DFT results

r2SCAN predicts that KReO3 (space group Cmmm) has a formation energy of -1.87 eV per atom.
r2SCAN gives ordered In₀.₅Al₀.₅BO₃ (space group R-3, No. 148) a formation energy of -2.63 eV per atom.
r2SCAN gives Co2AlC (space group P4/mmm) a formation energy of 0.13 eV per atom.
r2SCAN predicts that CaHf₂N₄Zr (space group R-3m, No. 166) has a formation energy of -1.88 eV per atom.
r2SCAN gives HfLuN₂ (space group Fd-3m, No. 227) a formation energy of -2.03 eV per atom.
r2SCAN+U+rVV10 predicts that CuO₄Tc (space group Pna2₁, No. 33) has a formation energy of -1.27 eV per atom.
r2SCAN predicts that Cr₂P (space group P2₁/m, No. 11) has a formation energy of -0.25 eV per atom.
r2SCAN gives B₃C₂₁KNa₃ (space group Cm, No. 8) a formation energy of -0.11 eV per atom.
PBEsol gives Ni₂RhSb₃Y₃ (space group Imm2, No. 44) a formation energy of -0.94 eV per atom.
r2SCAN predicts that NO₂Ti₂ (space group P-3m1, No. 164) has a formation energy of -2.64 eV per atom.
r2SCAN predicts that AlCaO₄Y (space group Cmcm, No. 63) has a formation energy of -3.49 eV per atom.
r2SCAN+rVV10 gives AgGaMgTe₃ (space group Cm, No. 8) a formation energy of -0.51 eV per atom.